crystal & symmetry & case & theory & remark & result \\
\hline
gas-phase dissociation ZnH(OMe)⁻ → ZnH + OCH3⁻ & - & - & ωB97M-V//ωB97X-D3(BJ) & not checked against measurements; the ion is at best metastable & D(0 K) 2.08 eV \\
the gas-phase reaction Ir(acac)(C4H6) → Ir(C4H6) + acac & - & C4H6: butadiene, acac: acetylacetonato & a collision-limit estimate on CCSD(T)//PBE0-D3(BJ) & not checked against measurements & common logarithm of an upper bound on the high-pressure-limit rate constant in s⁻¹ at 200 °C -33.9; common logarithm of an upper bound on the high-pressure-limit rate constant in s⁻¹ at 300 °C -24.2; common logarithm of an upper bound on the high-pressure-limit rate constant in s⁻¹ at 400 °C -17.5 \\
SnO$_2$(110) (rutile, fluorinated, F coverage 9.3 nm⁻²) & - & reaction SnCl2* + F* + HCl(g) → SnCl3* + HF(g) at a top Sn atom (originally bonded to 5 O and 1 F), 1.29 nm² supercell & ωB97M-V//r2SCAN+rVV10 & not checked against measurements; a state may be metastable; sensitive to the slab's thickness & reaction energy of ligand uptake -0.09 eV \\
reaction TiCpCl3* + Si* → TiCpCl2* + SiCl* on Si-terminated C49-TiSi2(021) (axes a < c < b) & - & - & harmonic transition-state theory on rev-vdW-DF2 & this method missed its lab check on barriers; a lower path, on which other bonds change too, may exist; the barrier may be too low, as DFT didn't follow the whole path & log10 of the forward rate constant in site⁻¹ s⁻¹ at 200 °C and unit coverages 7.9; log10 of the forward rate constant in site⁻¹ s⁻¹ at 300 °C and unit coverages 8.6; log10 of the forward rate constant in site⁻¹ s⁻¹ at 400 °C and unit coverages 9.0 \\
amorphous In-Ga oxide (In:Ga = 3:1) & - & In atom (with a share of the trapped electrons; neighbours O at 2.15, 2.18, 2.19 and 2.20 Å; nearest metal In at 2.97 Å; 2.79 Å from the defect) at interstitial H (charge -1; as a hydroxyl; nearest metals In at 2.5 Å, In at 2.7 Å, In at 2.7 Å, In at 2.7 Å and In at 2.8 Å) & r2SCAN ΔSCF & not checked against measurements; a learned potential made the glass; it may ionize in a larger cell; metals trap two of the electrons, and in HSE06 such forms are almost never as stable as charge +1; without the cell's charged background, about 0.2 eV higher per unit of positive charge & ΔE$_B$(In 3d) with respect to the pristine-film In average -0.61 eV \\
C on Se's site in free-standing monolayer 2H-WSe2 & - & - & hybrid DFT (HSE06) & a lower bound, as the guest's own compounds aren't counted; not checked against measurements & E$_f$ (q = 0), W-rich, μ_C from graphite 2.34 eV; E$_f$ (q = 0), Se-rich, μ_C from graphite 3.31 eV \\
MnP-type WP & Pnma & r2SCAN structure, axes b < a < c & LAK & - & ballistic-limit conductance per cross-sectional area, current crossing the (111) plane 0.428 ×10¹⁵ S/m² \\
InGaZnO$_4$ (amorphous, bare surface) & - & C atom (bonded to 3 H and Si; one of 3 alike) of intact adsorbed SiHMe3, adsorbate coverage of 0.86 per nm² & HSE06 ΔSCF on r2SCAN+rVV10 geometries & not checked against measurements; one small patch, and a learned potential made the glass; at best metastable, as a reacted form is lower & core-level C 1s binding-energy shift (relative to C bonded to 3 H and Si in gaseous SiHMe3) 0.21 eV \\
Al-for-Hf substitution at the (010)-plane 180° ferroelectric domain wall in o-phase (Pca2_1) HfO$_2$ & - & with the tetragonal pattern reversed and the polar layers in register, which is locally Pbca, at +1% biaxial strain across the polar axis, charge -1, defect at (0, 0, 0) of the non-polar parent's cell, one defect per 53 Å² of wall, wall moving with oxygen crossing the cation plane & HSE06 on r2SCAN+rVV10 geometries & not checked against measurements & energy barrier for moving the defect-free domain wall over the same wall area 0.973 eV \\
β-Si3N4(0001) with 6.0 NH2 and 6.0 NH per nm² & - & surface N atom (bonded to 2 Si, and to Si of the adsorbate; 1.3 Å below the adsorbate-free surface's top heavy atom) beside the adsorbed product of the step N-H* + N-SiH(NMe2)2* → (N)2SiH(NMe2)* + HNMe2 (earlier: SiH(NMe2)3 binds at N-H and loses NMe2 as HNMe2), coverage 0.67 per nm² & r2SCAN on r2SCAN+rVV10 geometries & the product may have lower forms & Bader effective charge of nitrogen in the ground state -2.31 e; final-state Bader charge of N, including the core-hole charge -1.73 e \\
gas-phase dissociative ionization e⁻ + IrCp(C2Me2) → IrCp + MeC≡CMe⁺ + 2 e⁻ & - & C2Me2: 2-butyne & PBE0-D3(BJ)//ωB97X-D3(BJ) & not checked against measurements & reaction threshold energy from thermochemistry at 0 K 13.57 eV \\
SiCl$_4$(ads) → SiCl$_3$(ads) + Cl(ads) on the Mo(110) surface & - & - & RPBE//rev-vdW-DF2 & the saddle is mainly another motion than the bond's breaking; further bonds break past the saddle; the reactant is unbound in this method, so this means little & activation energy from the adsorbed reactant 0.09 eV \\
P at the (11-22)[1-100] symmetric tilt grain boundary in hcp Ru & - & one solute atom per 0.95 nm² & DFT (r2SCAN) & only its sign was checked against measurements; the host has moments that may be an artifact & solute-induced change in the work of separation per solute atom in the Rice-Wang model, solute staying where cleavage leaves it (negative = embrittling) -2.24 eV; change in ideal work of separation per area, solute remaining where cleavage leaves it -0.38 J/m² \\
bixbyite indium oxide & - & (F$_{\mathrm{O}}$ + N$_{\mathrm{O}}$) complex, charge +1, spin 1/2, about C1 symmetry, nucleus: N with 4 In at 2.11 to 2.54 Å, part of the defect and with the most spin & DD-PBE0 on HSE06 geometries & - & ¹⁴N isotropic hyperfine coupling constant 23.3 MHz; nitrogen-14 anisotropic hyperfine parameter (A∥ − a)/2 37.2 MHz; ¹⁴N NQCC 5.29 MHz; integrated spin magnetization in the atom's Voronoi volume 0.856 electrons \\
reaction PtCl2(CO)(g) → PtCl(CO)(g) + Cl(g) & - & - & PBE0-D3(BJ)//ωB97X-D3(BJ) & not checked against measurements & bond dissociation energy at 0 K 2.55 eV \\
solution-phase exchange [MoO$_3$(OH)]⁻ + C$_2$H$_4$O$_2$ ⇄ [MoO$_3$(C$_2$H$_3$O$_2$)]⁻ + H$_2$O (solvent: water) & - & ligand, in any protonation state: acetate & LC-ωPBE-D3(BJ)/SMD//B3LYP-D4 with no outer waters & not checked against measurements, and ωB97M-V/SMD's mean absolute error on binding constants is 8.1 log units & decimal logarithm of the equilibrium constant K at 25 °C -1.7 \\
gaseous TaF4(OH)⁻ & - & doublet, anion of: tetrafluoro(hydroxo)tantalum & ωB97X-D3(BJ) & - & highest F Hirshfeld spin population 0.05; Hirshfeld spin on the coordinated OH group 0.07 \\
B in place of Ga at the 180° domain wall on (21-30) in wurtzite GaN & - & an IDB* with a kink every 2½ cells, whose step moves those kinks, charge 0, one defect per 87 Å² of wall & LDA on r2SCAN+rVV10 geometries & not checked against measurements & defect–domain-wall binding energy (positive = attractive) 0.250 eV; defect energy offset between the two domains, magnitude 0.000 eV \\
amorphous TiO$_2$ film surface with an areal OH density of 4.1/nm² & - & reaction O-H* + RuCpEt(CO)2 → O-Ru(C5H5)(CO)2* + C2H6 (RuCpEt(CO)2 = dicarbonyl(cyclopentadienyl)(ethyl)ruthenium), 1.46 nm² supercell, gas pressure 10 Pa & transition-state theory on rev-vdW-DF2//r2SCAN+rVV10 & not checked against measurements; one patch of a glass that a learned potential made & −k$_B$ d ln k$_{des}$/d(1/T) of the gaseous product at 250 °C 0.16 eV; lg(k$_{des}$/s⁻¹) for gaseous product desorption, T = 250 °C 12.8 \\
clean (0001) face of Al$_2$O$_3$ in the alpha phase & - & Si atom (bonded to O and 3 C) of intact adsorbed SiMe3(OMe), adsorbate coverage of 0.73 per nm² & r2SCAN ΔSCF on r2SCAN+rVV10 geometries & not checked against measurements; at best metastable, as a reacted form is lower & core-level Si 2p3/2 binding-energy shift (relative to Si bonded to O and 3 C in gaseous SiMe3(OMe)) 0.47 eV; initial-state part of the Si 2p3/2 shift (relative to Si bonded to O and 3 C in gaseous SiMe3(OMe)) 1.27 eV; final-state (screening) part of the Si 2p3/2 shift (relative to Si bonded to O and 3 C in gaseous SiMe3(OMe)) -0.80 eV \\
the gas-phase dissociation Hthd⁻ → (CH3)2CC(OH)CHC(O)C(CH3)3 + CH3⁻ & - & parent molecule: 2,2,6,6-tetramethyl-3,5-heptanedione (enol) & ωB97M-V//ωB97X-D3(BJ) & not checked against measurements; more diffuse functions might bind the anion more; the ion is at best metastable; a dipole-bound anion wouldn't show in this basis & D(0 K) 3.11 eV \\
splitting of a free MoCl$_2$(CO)$_2$ molecule into neutral MoCl(CO)$_2$ and Cl fragments & - & - & PBE0-D3(BJ)//ωB97X-D3(BJ) & not checked against measurements; a ground state's spin is unsure & bond dissociation energy at 0 K 4.02 eV \\
gaseous MnH(CO)4 & - & name: tetracarbonylhydridomanganese & ωB97M-V//ωB97X-D3(BJ) & not checked against measurements; far from the other functionals; a ground state's spin is unsure & adiabatic ionization energy 7.67 eV \\
reaction Al(N(CH3)2)3* + TiCpCl3* → Al(N(CH3)2)3Cl* + TiCpCl2* on Al-terminated γ-TiAl(110) & - & - & RPBE//rev-vdW-DF2 & this method puts whole depositions too far uphill; may include the slab's own magnetism & surface reaction energy ΔE, each adsorbate in its own cell -0.32 eV \\
Rh(001)/P4mm-BaTiO$_3$(001)/Rh(001) junction in short circuit & - & 17 cation planes thick, ending in TiO2, fcc Rh strained to fit the film, abrupt single-domain model, at the interface that the polarization points away from & r2SCAN+rVV10 & not checked against measurements & interfacial O–Rh contact density (O in the film, Rh in the electrode) 12.7 per nm²; shortest distance from a film oxygen atom to an electrode rhodium atom 2.04 Å; mean contact distance d(O_film–Rh_electrode) 2.04 Å; interfacial Ti–Rh contact density (Ti in the film, Rh in the electrode) 25.4 per nm²; shortest distance from a film titanium atom to an electrode rhodium atom 2.88 Å; mean contact distance d(Ti_film–Rh_electrode) 2.88 Å \\
La3Ni3Zn & Cmcm & r2SCAN structure, axes a < b < c & HSE06 + Boltzmann transport with a constant relaxation time & the same calculation in r2SCAN missed its lab check on Hall coefficients for a constant mean free path; a component's sign depends on the scattering that is assumed & ordinary R$_H$ (B ∥ a, B → 0, 295 K) -2.69 ×10⁻¹⁰ m³/C; low-field Hall coefficient R$_0$ for H ∥ b at T = 295 K -2.16 ×10⁻¹⁰ m³/C; R$_H$ (ordinary, B → 0, B ∥ c, T = 295 K, negative if electron-like) -2.39 ×10⁻¹⁰ m³/C; orientationally averaged weak-field ordinary Hall coefficient at 295 K -2.41 ×10⁻¹⁰ m³/C \\
adsorbate-free buckled-dimer Ge(100)-p(2×2) surface & - & recoil ejection of Ge from the surface, kick along the outward normal to the Ge atom, which has 3 Ge-Ge bonds to the surface and is outermost, 1.28 nm² cell at 0 K & DFT (r2SCAN) & - & mean length of its Ge-Ge bonds to the surface (before the kick) 2.53 Å \\
Si(110) (rest of the surface covered with H) & - & reaction GeH3SiH3(g) → GeH2SiH3* + H* (dissociative adsorption) at two bonded surface atoms (bare Si and bare Si), cell area 1.25 nm² & HSE06-D3(BJ)//r2SCAN+rVV10 & its k-points omit Γ, so the gap may be too wide & calculated thin-slab E$_g$ including surface states prior to reaction 1.40 eV; pre-reaction HOMO level of the slab relative to E$_{vac}$ -5.35 eV; vacuum-referenced LUMO level of the slab prior to the reaction -3.95 eV; calculated thin-slab band gap including surface states at the transition state 1.45 eV; calculated thin-slab band gap including surface states with the products adsorbed 2.49 eV \\
anatase-type TiO$_2$ with Ti-site co-doping by 1 La and 1 Ta per 16 formula units & - & energetically preferred among sampled configurations, mechanically free, C2 structure, axes a ≤ b of the anatase parent cell & PBEsol on r2SCAN+rVV10 geometries & not checked against measurements & mean Born effective charge Z*$_{aa}$ of Ti 6.18 e; mean Ti BEC along b 6.18 e; average Born effective charge of Ti along the c axis 5.23 e; mean Born effective charge Z*$_{aa}$ of Ta 6.75 e; mean Ta BEC along b 6.75 e; average Born effective charge of Ta along the c axis 7.04 e \\
α-quartz silica & P3$_2$21 & N$_{\mathrm{i}}$ center, M$_{tot}$ = 1 μ_B at q = 0, M$_{tot}$ = 0 μ_B at q = -1 & HISS & such barriers missed their lab check, and real ones can be far lower & electron capture barrier E$_b$ (classical, CCD, initial charge state q = 0) 0.49 eV; activation barrier for capture of an electron at charge 0, Marcus model 0.10 eV; Marcus hole-capture barrier, q = -1 1.11 eV \\
amorphous In-Ga-Zn oxide (In:Ga:Zn = 4:2:3) & - & Zn atom (bonded to 4 O; 2.85 Å from the defect) at an O vacancy (charge 0; the missing O was bonded to 3 In; nearest metals In at 1.5 Å, In at 2.1 Å, In at 2.5 Å, Zn at 2.8 Å and Zn at 3.3 Å) & HSE06 on r2SCAN geometries & such values missed their lab check; a learned potential made the glass; the sign means little, as η is near 1 & ⁶⁷Zn quadrupole coupling constant (C_Q) -15.5 MHz \\
Cu on Ni's site in amorphous Ni50Ta50 & - & mean over sites & PBEsol on r2SCAN geometries & the same calculation in r2SCAN missed its lab check; a learned potential made the glass; only 2 sites gave a value; sites were chosen for an easy hop of the host's atom & Q − Q$_{self}$ for the vacancy hop, with Ni as the self-diffusing atom (barrier difference less binding) 0.03 eV \\